Simulation summary

r2SCAN gives Rh₄Cu₅ in I4/mmm a volume of 12.7 Å³ per atom.

PBEsol gives BiSbIn₆S₁₂ in Pm a volume of 22.9 Å³ per atom.

r2SCAN predicts that BaLaVO₄ in Cmcm has a volume of 14.3 Å³ per atom.

HSE06 gives Cs₃H₂F in I4/mmm a volume of 30.6 Å³ per atom.

r2SCAN+D3(BJ)-ATM gives BaCaTe₄ in P4/nbm a volume of 34.7 Å³ per atom.

r2SCAN gives Ti₃Fe₂Pd in P4/mmm a volume of 13.6 Å³ per atom.

MEAM (force field) predicts that Co₄Ni₃ in P6₃/m has a volume of 11.0 Å³ per atom.

PBEsol gives Pt2AgGe in C2/m a volume of 15.5 Å³ per atom.

PBEsol predicts that AlBP2 in Pmn21 has a volume of 15.5 Å³ per atom.

r2SCAN predicts that Ag₆SnSO₈ in I4₁/amd has a volume of 14.5 Å³ per atom.

r2SCAN predicts that Sc₆BiO₁₂ in R3̄ has a volume of 11.8 Å³ per atom.

PBE0 gives CsTiTeSe in Cc a volume of 40.2 Å³ per atom.

PBEsol gives CuAuInAlTe₄ in I4̄ a volume of 29.5 Å³ per atom.

PET-MAD-S 1.6 (machine-learned potential) gives AlB₃PSbAs₂ in Cm a volume of 16.4 Å³ per atom.

r2SCAN+rVV10 gives CoAgSb2 in P-3m1 a volume of 19.8 Å³ per atom.

SevenNet-0 (machine-learned potential) predicts that Co₃ZnGa₂ in P4/mmm has a volume of 11.9 Å³ per atom.